First-principles data

We ran r2SCAN on ZrTiNb4N6 [C2] (-0.8% biaxial strain in the (001) plane) and found that its maximum first-shell bond length around niobium is 2.301 Å and its strain along the (001) plane normal is 0.828 %.